Calculated properties

Within HSE06, F_N-Li_Ga in alpha-GaN (charge +1, spin 1/2, about Cs symmetry, nucleus: Ga with 4 N at 1.92 to 1.96 Å, 1.95 Å from the atom with the most spin, mean of 2 alike) (remark: the isotropic part lacks core polarization) is found to have a gallium-69 hyperfine parameter along the principal axis of weakest coupling of -91.7 MHz, a ⁶⁹Ga A-tensor eigenvalue of intermediate magnitude of -93.4 MHz and a largest-magnitude principal value of the ⁶⁹Ga hyperfine tensor of -93.7 MHz. The reaction Si2H6(g) → SiH3* + SiH3* (dissociative adsorption; SiH3 goes to the Al atom and SiH3 to the As atom) at two bonded surface atoms (bare Al and bare As) on bare AlAs(110) (computational cell spanning 1.36 nm^2) was studied in r2SCAN+rVV10 (remark: charges from the smooth valence density), where its summed Bader charge of the atoms from the gas phase at the TS equals -0.25 e and its total Bader charge of the atoms that came from the gas, with the products adsorbed equals -0.16 e. Within HSE06-D3(BJ)//r2SCAN+rVV10, the etch reaction SrF2(s) + TMEDA(g) → SrF2(TMEDA)(g) (TMEDA = tetramethylethylenediamine) of solid SrF2 (space group Fm-3m) (remark: only r2SCAN+rVV10 has a lab check's verdict) is found to have a ΔE_rxn per atom removed (overall reaction) of 3.10 eV. Within r2SCAN+rVV10, XeF2* on bixbyite In2O3(111) fluorinated with 3.4 bridging F per nm² (coverage 0.56 per nm², reacted: split into XeF (on O) and F (on In), 1 Xe-F bond opened) (remark: not checked against measurements; other products may be lower) is found to have an energy of reactive adsorption from the gas phase, negative for exothermic adsorption of -1.14 eV. Within HSE06, interstitial H near the interface of pseudomorphic Ge on Si(001) (depth 7.3 Å into Ge measured from interface 1, 2 Ge neighbours bonded at charge +1, 1 Ge at charge -1, Fermi energy at the Ge VBM, H2-molecule reference) (remark: one site in one model; a charge may be bound only by the small cell; not checked against measurements) is found to have a formation energy (q = 0) of 2.04 eV. Within LAK on r2SCAN geometries, an O atom (bonded to 2 In and 2 Zn; 2.41 Å from the defect) at an O vacancy (charge +2; the missing O was bonded to 2 In and 1 Zn; nearest metals Zn at 2.1 Å, In at 2.4 Å, In at 2.8 Å, Zn at 3.1 Å and Zn at 3.1 Å) in amorphous InGaZnO_x (In/Ga/Zn molar ratio 2/1/3) (remark: such values missed their lab check; a learned potential made the glass; includes a lasting rearrangement of the glass) is found to have a ¹⁷O quadrupole coupling constant (C_Q) of 1.78 MHz. Within r2SCAN+rVV10, Cl2 adsorbed on bare monoclinic HfO2(001) (coverage 0.95 per nm², reacted: split into Cl (on Hf) and Cl (on O), 1 Cl-Cl bond opened) (remark: not checked against measurements; the surface is metastable, as it has a lower form; other products may be lower) is found to have an energy of reactive adsorption from the gas phase, negative for exothermic adsorption of -2.40 eV. Within HSE06, Ag_Ba in rhombohedral BaO3Ti (Δμ_i = 0 for all elements, relative to the elemental phases) (remark: not checked against measurements) is found to have a midgap formation energy of 6.66 eV, an equilibrium charge state for a mid-gap Fermi level of -1 e, a defect formation energy at the valence band maximum (q = +1) of 6.89 eV and a defect formation energy at the valence band maximum (q = -1) of 8.74 eV. Within DLPNO-CCSD(T)/CBS//B3LYP-D4 plus ωB97M-V/SMD solvation with no outer waters, the complexation reaction [Pt(OH)4(H2O)2] + C2H4O2 ⇌ [Pt(C2H3O2)(OH)3(H2O)2] + H2O in aqueous medium (ligand, in any protonation state: acetate) (remark: not checked against measurements, and ωB97M-V/SMD's mean absolute error on binding constants is 9.3 log units) is found to have a base-10 logarithm of the equilibrium constant at 25 °C of 6.0. Within r2SCAN, Cl on C's site next to interstitial O in 4H-SiC (space group P63mc) (4H polytype, charge 0, Cs symmetry, local vibrational mode: the only one found about its light atoms) is found to have a fraction of the mode's kinetic energy localized on the defect's O atom of 0.45, a mode kinetic energy fraction on the larger contributor of 2 nearby C atoms of 0.21, a normalised kinetic energy distribution (KED) weight of the C atom contributing less to the mode out of 2 nearby of 0.21, a kinetic energy fraction of the mode localized on the larger contributor of the 2 Si neighbors at 1.69 Å from the defect O of 0.03, a lesser of the fractional contributions to the mode kinetic energy from the 2 Si neighbours 1.69 Å away from the O of the defect of 0.03 and an angle of the mode eigenvector to the crystallographic c axis at the defect's oxygen atom of 90 degrees. Within HSE06 ΔSCF on r2SCAN+rVV10 geometries, a surface O atom (bonded to Al, and to Si of the adsorbate; level with the adsorbate-free surface's top heavy atom) beside intact adsorbed SiH2Cl2 on AlN(0001) with 75% OH and 25% H2O on the top-layer Al sites (at a coverage of 1.00/nm²) (remark: its lab check passed, but had no case like this; the slab has an unscreened polarization field; the surface is metastable, as it has a lower form; the slab's own field lowers the top's lines by roughly 0.55 eV against the substrate's; at best metastable, as a reacted form is lower; a bond of the surface opens) is found to have an E_B(O 1s) (adsorbate-free surface E_vac = 0, calibrated to one experimental line) of 535.43 eV. Within HSE06, Re on Nb's site in B-Nb2O5 (space group C2/c) (remark: spin-orbit coupling matters here, and is left out; less sure for a partly filled d or f shell; the host's gap is unsure) is found to have a trap level E_t − E_v (2+/+) of 2.61 eV and a trap depth E_c − E_t (2+/+) of 1.47 eV.